{"compound": "Al3As2GaP2", "space_group": "Cmm2", "system": "neutral point defect V_P, 32 atoms per supercell", "method": "DFT (PBEsol)", "remark": "doubtful", "net spin moment of the cell [μB]": 0.333, "largest spin moment on one atom [μB]": 0.044}
{"compound": "double perovskite CoLa2O6Pt", "system": "point defect Bi_Co, 1 out of 4", "method": "DFT (PBEsol)", "net spin moment of the cell [μB]": 8, "largest spin moment on one atom [μB]": 2.269}
{"compound": "Cu4O7PSc4", "space_group": "P-6m2", "system": "pair in the middle configuration", "method": "r2SCAN meta-GGA", "net spin moment of the cell [μB]": 2, "largest spin moment on one atom [μB]": 0.278}
{"compound": "GeIn2MnO6", "space_group": "R3", "system": "point defect Ga_Mn, 1 out of 4", "method": "r²SCAN+rVV10", "remark": "doubtful: the moment doesn't fit the electron count, so bands are partly filled on this k-mesh", "net spin moment of the cell [μB]": 15, "largest spin moment on one atom [μB]": 4.278}
{"compound": "stannite Cu2CdGeSe4", "space_group": "I-42m", "system": "Ru substituting for Ge, 1 in 4", "method": "r2SCAN meta-GGA", "net spin moment of the cell [μB]": 0.000, "largest spin moment on one atom [μB]": 0.000}
{"compound": "AuBiNa2", "space_group": "Cmcm", "system": "point defect Sn_Bi, 1 out of 8", "method": "HSE06 hybrid DFT", "remark": "doubtful", "net spin moment of the cell [μB]": 0.253, "largest spin moment on one atom [μB]": 0.057}
{"compound": "HfO2", "space_group": "P4_2/nmc", "system": "point defect Fe_Hf, with 25% iron", "method": "LDA+U", "net spin moment of the cell [μB]": 4, "largest spin moment on one atom [μB]": 3.720}
{"compound": "wurtzite SeZn", "system": "point defect Si_Se, 1 out of 18", "method": "DFT-LDA", "remark": "doubtful", "net spin moment of the cell [μB]": 0.246, "largest spin moment on one atom [μB]": 0.102}
{"compound": "fergusonite LuO4Ta", "space_group": "C2/c", "system": "point defect Re_Lu, with 25% rhenium", "method": "optB88-vdW", "net spin moment of the cell [μB]": 2, "largest spin moment on one atom [μB]": 1.658}
{"compound": "K2RuBr6", "space_group": "C2/m", "system": "neutral Br vacancy (2-fold site), 36-atom cell", "method": "r2SCAN meta-GGA", "net spin moment of the cell [μB]": 7, "largest spin moment on one atom [μB]": 1.365}
{"compound": "MgIn2Se4", "space_group": "I-4", "system": "Hg substituting for In (site 1 of 2), 1 in 10", "method": "LAK", "net spin moment of the cell [μB]": 1, "largest spin moment on one atom [μB]": 0.108}
{"compound": "Mg3S8Zn5", "space_group": "P3m1", "system": "point defect As_S (site 5 of 8), 1 out of 24", "method": "DFT (PBEsol)", "net spin moment of the cell [μB]": 1, "largest spin moment on one atom [μB]": 0.398}